Simulation summary

compound & space group & method & result \\
\hline
Ca2Ru5B4 & Fmmm & DFT-r2SCAN & electrons per atom (filled shells, Ru 4d) 7.3; band centre from the Fermi level (filled shells, Ru 4d) -2.61 eV; electrons per atom (filled shells, B 2p) 2.4; band centre from the Fermi level (filled shells, B 2p) -3.51 eV \\
Sc$_2$CBi & P6$_3$/mmc, hexagonal & DFT-r2SCAN & field gradient Vzz (Bi) -79.3 ×10²¹ V/m²; field gradient's asymmetry (Bi) 0.00; quadrupole coupling size (Bi) 809 MHz; highest NQR line (Bi) 135 MHz \\
Ge2Se3S & Cm & DFT-HSE06 & calculated band gap 2.08 eV \\
LaMnGa$_6$ & P4/mmm, tetragonal & DFT-r2SCAN & electrons per atom (filled shells, La 5d) 2.1; band centre from the Fermi level (filled shells, La 5d) -2.71 eV; electrons per atom (filled shells, La 4f) 0.2; band centre from the Fermi level (filled shells, La 4f) -1.45 eV; electrons per atom (filled shells, Mn 3d) 5.7; band centre from the Fermi level (filled shells, Mn 3d) -2.66 eV \\
ZrFe$_4$Sn & F$\bar{4}$3m, cubic & DFT-r2SCAN & states at the Fermi level per eV per atom of its element (Zr 4d) 0.87; states at the Fermi level per eV per atom of its element (Fe 3d) 0.90; states at the Fermi level per eV per atom of its element (Sn 5s) 0.048; states at the Fermi level per eV per atom of its element (Sn 5p) 0.53 \\
Ti4NbRh5 & P4/mmm & DFT-r2SCAN & elastic constant (C11) 328 GPa; elastic constant (C12) 122 GPa; elastic constant (C13) 166 GPa; elastic constant (C33) 308 GPa; elastic constant (C44) 66.7 GPa; elastic constant (C66) 50.1 GPa \\
K$_3$NbO(HF$_2$)F$_5$ & C2/c, monoclinic & DFT-r2SCAN & electrons per atom (filled shells, K 3p) 6.0; band centre from the valence band top (filled shells, K 3p) -9.80 eV; electrons per atom (filled shells, Nb 4d) 2.4; band centre from the valence band top (filled shells, Nb 4d) -3.00 eV; electrons per atom (filled shells, O 2p) 4.7; band centre from the valence band top (filled shells, O 2p) -0.38 eV \\
Sc$_4$Bi$_2$AsTe & P2/m, monoclinic & r2SCAN+rVV10 & elastic constant (C46) 17.6 GPa \\
Sr$_2$PdTeO$_6$ & C2/m, monoclinic & r2SCAN shifted to the HSE06 gap & onset of direct absorption at 1 per μm 3.62 eV; calculated onset above band gap 0.40 eV; onset of direct absorption at 10 per μm 4.76 eV; direct absorption at 589 nm 0.00 per μm; efficiency of an ideal solar cell 0.5 μm thick by direct absorption 1.0 % \\
C14H19BO4 & P21 & r2SCAN+rVV10 & electron density of states mass 11 m_e; effective density of conduction states at 300 K 9.4e+20 per cm³; distance to the next conduction band 0.00 eV; hole mass 43 m_e; hole density of states mass 22 m_e; effective density of valence states at 300 K 2.5e+21 per cm³ \\
SnSb$_2$Te$_4$ & R$\bar{3}$m, rhombohedral & r2SCAN+rVV10 & electron density of states mass 0.73 m_e; effective density of conduction states at 300 K 1.6e+19 per cm³; distance to the next conduction band 0.07 eV; hole mass 0.12 m_e; hole density of states mass 0.12 m_e; effective density of valence states at 300 K 1.1e+18 per cm³ \\
BaHgBr$_4$ & I4$_1$/a, tetragonal & r2SCAN+SOC & valence spin splitting 0.00 meV; valence spin splitting coefficient α 0.00 eV Å; conduction spin splitting 0.00 meV; conduction spin splitting coefficient α 0.00 eV Å \\